First-principles data

With r2SCAN, we obtain for a Ga atom (bonded to 4 O; 3.95 Å from the defect) at interstitial H (charge -1; as a hydroxyl; nearest metals Ga at 2.4 Å, In at 2.8 Å, Zn at 2.9 Å, Zn at 3.0 Å and Ga at 3.6 Å) in amorphous mixed oxide of indium, gallium and zinc in the atomic proportions 3:2:1 (remark: not checked against measurements; a learned potential made the glass; it may ionize in a larger cell; metals trap two of the electrons, and in HSE06 such forms are almost never as stable as charge +1; includes a lasting rearrangement of the glass; without the cell's charged background, about 0.2 eV higher per unit of positive charge; with the core hole its sign may differ) a Ga 1s binding energy shift without final-state effects, relative to the Ga average in the defect-free film of -0.14 eV and a ΔE_B(Ga 1s, initial state) with respect to the same site in the defect-free cell of -0.05 eV.

With r2SCAN, we obtain for a Ga atom (bonded to 4 O; 3.59 Å from the defect) at an O vacancy holding two H (charge +2; as one H on metal and a hydroxyl; the missing O was bonded to 3 Ga; nearest metals Ga at 1.7 Å, Ga at 2.1 Å, Ga at 2.9 Å, Ga at 3.3 Å and Ga at 3.4 Å) in amorphous Ga2O3 (remark: not checked against measurements; a learned potential made the glass; without the cell's charged background, about 0.2 eV higher per unit of positive charge; with the core hole its sign may differ) a Ga 1s binding energy shift without final-state effects, relative to the Ga average in the defect-free film of 0.48 eV and a ΔE_B(Ga 1s, initial state) with respect to the same site in the defect-free cell of 0.10 eV.

Calculations on a Ga atom (bonded to 4 O; 1.89 Å from the defect) at an O vacancy (charge +2; the missing O was bonded to 1 In, 1 Ga and 2 Zn; nearest metals Ga at 1.9 Å, Zn at 2.3 Å, Zn at 2.3 Å, In at 2.8 Å and Zn at 3.4 Å) in amorphous mixed oxide of indium, gallium and zinc in the atomic proportions 1:3:2 with r2SCAN (remark: not checked against measurements; a learned potential made the glass; without the cell's charged background, about 0.2 eV higher per unit of positive charge; with the core hole its sign may differ) yield a Ga 1s binding energy shift without final-state effects, relative to the Ga average in the defect-free film of 0.73 eV and a ΔE_B(Ga 1s, initial state) with respect to the same site in the defect-free cell of 0.15 eV.

Calculations on a Ga atom (bonded to 4 O; 3.73 Å from the defect) at an O vacancy holding two H (charge +2; as one H on metal and a hydroxyl; the missing O was bonded to 1 Ga and 3 Zn; nearest metals Zn at 1.7 Å, Zn at 2.0 Å, Zn at 2.9 Å, Ga at 3.0 Å and Zn at 3.1 Å) in amorphous oxide of Ga and Zn in the atomic ratio 1:2 with r2SCAN (remark: not checked against measurements; a learned potential made the glass; includes a lasting rearrangement of the glass; without the cell's charged background, about 0.2 eV higher per unit of positive charge; with the core hole its sign may differ) yield a Ga 1s binding energy shift without final-state effects, relative to the Ga average in the defect-free film of -0.38 eV and a ΔE_B(Ga 1s, initial state) with respect to the same site in the defect-free cell of -0.07 eV.

Calculations on a Ga atom (bonded to 5 O; 3.12 Å from the defect) at interstitial H (charge +1; as a hydroxyl; nearest metals Ga at 2.4 Å, Ga at 2.4 Å, Zn at 2.6 Å, Zn at 2.7 Å and In at 2.8 Å) in amorphous mixed oxide of indium, gallium and zinc in the atomic proportions 1:2:1 with r2SCAN (remark: not checked against measurements; a learned potential made the glass; without the cell's charged background, about 0.2 eV higher per unit of positive charge; with the core hole its sign may differ) yield a Ga 1s binding energy shift without final-state effects, relative to the Ga average in the defect-free film of -0.01 eV and a ΔE_B(Ga 1s, initial state) with respect to the same site in the defect-free cell of 0.14 eV.

With r2SCAN, we obtain for a Ga atom (bonded to 5 O; 3.44 Å from the defect) at interstitial H (charge -1; as H on metal; nearest metals Ga at 1.7 Å, Ga at 1.9 Å, In at 3.3 Å, Ga at 3.4 Å and Ga at 3.4 Å) in amorphous oxide of In and Ga in the atomic ratio 1:2 (remark: not checked against measurements; a learned potential made the glass; usually not the lowest form at this charge; without the cell's charged background, about 0.2 eV higher per unit of positive charge; with the core hole its sign may differ) a Ga 1s binding energy shift without final-state effects, relative to the Ga average in the defect-free film of 0.10 eV and a ΔE_B(Ga 1s, initial state) with respect to the same site in the defect-free cell of -0.12 eV.

Calculations on a Ga atom (bonded to 4 O; to 5 O without the defect; 2.59 Å from the defect) at an O vacancy (charge +2; the missing O was bonded to 3 Ga; nearest metals Ga at 2.1 Å, Ga at 2.1 Å, Ga at 2.6 Å, Ga at 2.8 Å and Zn at 2.9 Å) in amorphous oxide of Ga and Zn in the atomic ratio 2:1 with r2SCAN (remark: not checked against measurements; a learned potential made the glass; without the cell's charged background, about 0.2 eV higher per unit of positive charge; with the core hole its sign may differ) yield a Ga 1s binding energy shift without final-state effects, relative to the Ga average in the defect-free film of 0.15 eV and a ΔE_B(Ga 1s, initial state) with respect to the same site in the defect-free cell of 0.33 eV.

Calculations on a Ga atom (bonded to 4 O; 3.94 Å from the defect) at an O vacancy (charge +2; the missing O was bonded to 3 Ga; nearest metals Ga at 1.6 Å, Ga at 2.2 Å, Ga at 2.6 Å, Ga at 3.3 Å and Ga at 3.4 Å) in amorphous oxide of Ga and Zn in the atomic ratio 5:1 with r2SCAN (remark: not checked against measurements; a learned potential made the glass; includes a lasting rearrangement of the glass; without the cell's charged background, about 0.2 eV higher per unit of positive charge; with the core hole its sign may differ) yield a Ga 1s binding energy shift without final-state effects, relative to the Ga average in the defect-free film of -0.07 eV and a ΔE_B(Ga 1s, initial state) with respect to the same site in the defect-free cell of -0.31 eV.

With r2SCAN, we obtain for a Ga atom (bonded to 4 O; 3.10 Å from the defect) at interstitial H (charge +1; as a hydroxyl; nearest metals In at 2.7 Å, In at 2.7 Å, In at 2.8 Å, Ga at 3.1 Å and In at 3.5 Å) in amorphous oxide of In and Ga in the atomic ratio 3:1 (remark: not checked against measurements; a learned potential made the glass; without the cell's charged background, about 0.2 eV higher per unit of positive charge; with the core hole its sign may differ) a Ga 1s binding energy shift without final-state effects, relative to the Ga average in the defect-free film of -0.22 eV and a ΔE_B(Ga 1s, initial state) with respect to the same site in the defect-free cell of 0.08 eV.